Task: estimate the HSE result for a neutral S interstitial in Ta2NbIn2S6 (space group C2) (33-atom cell).
Answer: density of states within about 0.4 eV of the Fermi level 0.233 states/eV per atom

Task: estimate the r²SCAN result for Ni substituting for Ir in MgIrCuAl (space group F-43m) (1 in 8).
Answer: substitution energy 0.9 eV

Q: What does r2SCAN+D3(BJ) give for a free-standing 2D crystal of titanium diselenide (space group P6₃/mmc, No. 194) (3-layer)?
A: The density of states within about 0.2 eV of the Fermi level is 0.333 states/eV per atom.

Q: What does r²SCAN give for a Zn-for-Al substitution (site 3 of 3) in ordered In₀.₂Ga₀.₂Al₀.₆Sb (space group P1, No. 1) (1 out of 9)?
A: The lattice constant a is 4.398 Å, the lattice constant b is 6.243 Å, the lattice constant c is 11.66 Å, the mean distance from the doped site to its 4 nearest neighbours is 2.635 Å and the change in volume per atom is -0.583 %.

Q: What does HSE give for HgZn₅Se₃Te₃ (space group P3m1, No. 156)?
A: The calculated widest gap near the Fermi level is 1.134 eV and the calculated gap between filled and empty levels is 1.134 eV.

Task: estimate the BEEF-vdW result for CoNi₂(001) (space group I4₁/amd, No. 141) (5.2 Å slab) (remark: doubtful).
Answer: spin polarisation near the Fermi level -79.42 %

Task: estimate the r²SCAN result for Hf₄NbC₂N₃(010) (space group Cm, No. 8) (4.5 Å slab).
Answer: mean distance to the nearest neighbour 2.186 Å, distance between the film's outermost nuclei 2.568 Å and shortest distance between two atoms 2.139 Å

Q: What does r2SCAN+SOC give for Mo₂Ir₅Pt (space group Amm2, No. 38)?
A: The density of states within about 0.4 eV of the Fermi level is 0.727 states/eV per atom.